First-principles data

DFT-LDA run on Ca2ScAg3 in P4/mmm, No. 123 finished: D(E) averaged from about 0.4 eV below to about 0.4 eV above EF = 0.754 states/eV per atom
r2SCAN+SOC run on MgHfZn2 in Fm-3m, In substituting for Zn, 1 in 16 finished: D(E) averaged from about 0.4 eV below to about 0.4 eV above EF = 0.350 states/eV per atom
SCAN+rVV10 run on TiHfCN in Pmm2, No. 25 finished: D(E) averaged from about 0.4 eV below to about 0.4 eV above EF = 0.269 states/eV per atom
GGA-PBEsol run on Ag2Cu2Al in P3m1, No. 156, Au-on-Cu substitution (site 4 of 4), doped with 6.25% gold finished: D(E) averaged from about 0.4 eV below to about 0.4 eV above EF = 0.275 states/eV per atom
v2-sregTM run on V4GaC3 in P6_3/mmc, No. 194, S-on-C substitution (site 1 of 2), doped with 16.7% sulfur finished: D(E) averaged from about 0.4 eV below to about 0.4 eV above EF = 0.579 states/eV per atom
HSE run on cubic perovskite SrFeO3 in Pm-3m, In substituting for Fe, 1 in 7 finished: D(E) averaged from about 0.4 eV below to about 0.4 eV above EF = 0.070 states/eV per atom, spin polarisation of the electronic states near the Fermi level = 72.98 %, net μ_spin per cell = 23 Bohr magnetons, largest single-site spin moment (m_max) = 3.407 Bohr magnetons
WC run on Hf6CoGa2 in P-62m, No. 189 finished: D(E) averaged from about 0.4 eV below to about 0.4 eV above EF = 1.011 states/eV per atom
HISS run on Ta3W2N5 in P-6m2, No. 187 finished: D(E) averaged from about 0.4 eV below to about 0.4 eV above EF = 0.311 states/eV per atom
HSE run on Nb2V3Rh in P6_3/mmc, No. 194, Ta-on-Nb substitution, 1 of 12 replaced finished: D(E) averaged from about 0.4 eV below to about 0.4 eV above EF = 0.689 states/eV per atom
r²SCAN run on LaFe4Al8 in I4/mmm, neutral Fe vacancy, 26-atom cell finished: D(E) averaged from about 0.4 eV below to about 0.4 eV above EF = 0.496 states/eV per atom, spin polarisation of the electronic states near the Fermi level = -36.82 %, net μ_spin per cell = 14.05 Bohr magnetons, largest single-site spin moment (m_max) = 2.409 Bohr magnetons
BEEF-vdW run on La5PSe4 in I4/mmm, No. 139, neutral Se self-interstitial, 30-site supercell finished: D(E) averaged from about 0.4 eV below to about 0.4 eV above EF = 0.616 states/eV per atom
r2SCAN+D3(BJ)-ATM run on BaCu4O4 in P4/nbm finished: D(E) averaged from about 0.4 eV below to about 0.4 eV above EF = 0.595 states/eV per atom, spin polarisation of the electronic states near the Fermi level = -37.24 %, largest single-site spin moment (m_max) = 0.375 Bohr magnetons
BLYP run on TiTa2NbC3 in R3m, No. 160 finished: D(E) averaged from about 0.4 eV below to about 0.4 eV above EF = 0.479 states/eV per atom
vdW-DF-cx run on Pd3Te2Se2 in Cm, No. 8 finished: D(E) averaged from about 0.4 eV below to about 0.4 eV above EF = 0.436 states/eV per atom
r²SCAN run on Ta4AlGe in I422, No. 97, As-on-Ge substitution, 1 of 4 replaced finished: D(E) averaged from about 0.4 eV below to about 0.4 eV above EF = 0.579 states/eV per atom
DFT-LDA run on AgSn5 in Fmmm, In substituting for Ag, 1 in 4 finished: D(E) averaged from about 0.4 eV below to about 0.4 eV above EF = 0.486 states/eV per atom
r²SCAN run on MgAgPdZn in Pmmm, No. 47 finished: D(E) averaged from about 0.4 eV below to about 0.4 eV above EF = 0.328 states/eV per atom
r2SCAN+SOC run on TiWSi in Pnma, No. 62 finished: D(E) averaged from about 0.4 eV below to about 0.4 eV above EF = 0.424 states/eV per atom
GGA-PBEsol run on LaY2Mn4Sn4 in Immm, No. 71 finished: D(E) averaged from about 0.4 eV below to about 0.4 eV above EF = 0.965 states/eV per atom, spin polarisation of the electronic states near the Fermi level = -47.44 %, polycrystalline shear modulus in the Voigt-Reuss-Hill approximation = 40.52 GPa, E_VRH = 102.2 GPa, frequency of the highest optical mode at Γ in the computed cell = 226.3 1/cm, largest single-site spin moment (m_max) = 3.175 Bohr magnetons
GGA-PBEsol run on TaRhAl2 in P4/mmm, No. 123 finished: D(E) averaged from about 0.4 eV below to about 0.4 eV above EF = 0.332 states/eV per atom
SCAN+rVV10 run on Cu in Fm-3m, No. 225, substitutional Mn atom, doped with 12.5% manganese finished: D(E) averaged from about 0.4 eV below to about 0.4 eV above EF = 0.329 states/eV per atom, spin polarisation of the electronic states near the Fermi level = -11.63 %, net μ_spin per cell = 4.198 Bohr magnetons, largest single-site spin moment (m_max) = 3.998 Bohr magnetons
optB88-vdW run on Y2Au4ZnGa3 in P-4m2, No. 115 finished: D(E) averaged from about 0.4 eV below to about 0.4 eV above EF = 0.487 states/eV per atom
r²SCAN run on Mg4NiZn in Fmmm, No. 69, Au-on-Mg substitution (site 2 of 2), 1 of 16 replaced finished: D(E) averaged from about 0.4 eV below to about 0.4 eV above EF = 0.393 states/eV per atom
r2SCAN+SOC run on Al4Zr2C5 in C2/m, Se substituting for C (next to 6 Zr), 1 in 15 finished: D(E) averaged from about 0.4 eV below to about 0.4 eV above EF = 0.140 states/eV per atom
GGA-PBEsol run on Ti4CO5 in P-1, No. 2, Mn-on-Ti substitution (next to 1 C and 5 O), 1 of 12 replaced finished: D(E) averaged from about 0.4 eV below to about 0.4 eV above EF = 0.376 states/eV per atom, spin polarisation of the electronic states near the Fermi level = 7.08 %, net μ_spin per cell = 4.185 Bohr magnetons, largest single-site spin moment (m_max) = 3.453 Bohr magnetons
r²SCAN run on TiRu6Al5 in Cmmm finished: D(E) averaged from about 0.4 eV below to about 0.4 eV above EF = 0.695 states/eV per atom
vdW-DF-cx run on ordered PtS0.8Se0.6Te0.6 in P3m1, No. 156, neutral Te self-interstitial, 45-site supercell finished: D(E) averaged from about 0.4 eV below to about 0.4 eV above EF = 0.303 states/eV per atom
r²SCAN run on Ca4MgAg5 in P4/mmm, Hf substituting for Ca (8-fold site), 1 in 16 finished: D(E) averaged from about 0.4 eV below to about 0.4 eV above EF = 0.565 states/eV per atom
r²SCAN run on Au4GeBi2 in P2_1/m, No. 11, neutral Ge self-interstitial, 28-site supercell finished: D(E) averaged from about 0.4 eV below to about 0.4 eV above EF = 0.362 states/eV per atom
GGA-PBEsol run on AuZnGe in F-43m, Ni substituting for Zn, 1 in 8 finished: D(E) averaged from about 0.4 eV below to about 0.4 eV above EF = 0.350 states/eV per atom
HSE run on PdAu9Ag2 in P4/mmm, No. 123, Pt-on-Au substitution (site 3 of 4), 1 of 36 replaced finished: D(E) averaged from about 0.4 eV below to about 0.4 eV above EF = 0.221 states/eV per atom
r²SCAN run on MgAu2Bi in P4/mmm, No. 123 (remark: doubtful) finished: D(E) averaged from about 0.4 eV below to about 0.4 eV above EF = 0.340 states/eV per atom